DFT results

SCAN run on Zr6Ge2Al (space group P-62m, #189) finished: calculated energy gap = 0.0 eV
DD-PBE0 run on BaCdOSe (space group P6_3mc, #186) finished: calculated lowest direct band-gap energy E_dir = 2.930 eV
OFR2 run on CoNi2Ga (space group P4/mmm, #123) finished: DOS within ~0.2 eV of E_F = 0.845 states/eV per atom, Fermi-surface average of v_F = 2.170 10⁵ m/s, degree of spin polarisation around E_F = -74.76 %, largest atomic spin magnetic moment = 1.530 μB
DFT-PBEsol run on LuScSe2 (space group R3m, #160) finished: wavenumber of the lowest-lying optical phonon at the Brillouin zone centre (negative if imaginary) = 128.7 1/cm, phonon resistivity ρ_ph perpendicular to c at T = 300 K = 37.79 μΩ cm, phonon contribution to the c-axis resistivity at 300 K = 64.63 μΩ cm, electron-phonon coupling strength λ = 0.178, electron mean free path at 300 K = 9.517 nm